[harmonic transition-state theory on r²SCAN+rVV10//rev-vdW-DF2] reaction Al(CH3CH(CH2)CH3)(iPr-amd)* → Al(CH3CH(CH2)CH3)* + iPr-amd* on Al/Co-terminated CoAl(110), iPr-amd: N,N'-diisopropylacetamidinate (remark: the same calculation in rev-vdW-DF2 missed its lab check on barriers; the slab's lower magnetic state isn't used): log10 of the forward rate constant in s⁻¹ (200 °C) = 7.3, log10 of the forward rate constant in s⁻¹ (300 °C) = 8.3, log10 of the forward rate constant in s⁻¹ (400 °C) = 8.9, log10 of the backward rate constant in s⁻¹ (300 °C, per site at unit coverages) = 7.5
[optB88-vdW//rev-vdW-DF2] CH3C(O)CHC(CH2)O* → CH3C(CH)O* + CH2CO* on Si-terminated RhSi(011) (MnP type, lattice parameters b < a < c) (remark: not checked against measurements): reaction energy (each species adsorbed separately) = 0.60 eV
[PBE0-D3(BJ)//ωB97X-D3(BJ)] e + BiOCl → O + BiCl+ + 2e (dissociative ionization, gas phase) (remark: not checked against measurements): thermochemical threshold energy at 0 K = 11.46 eV
[ωB97M-V/SMD//B3LYP-D4 with no outer waters] the aqueous equilibrium [Mn(H2O)6]²⁺ + C5H7O2⁻ ⇌ [Mn(C5H7O2)(H2O)4]⁺ + 2 H2O, ligand, in any protonation state: acetylacetonate (remark: this method missed its lab check; the method's mean absolute error on like measurements is 8.1 log units): log10 of the binding constant at 25 °C = 13.4, standard Gibbs energy of reaction at 25 °C = -76.7 kJ/mol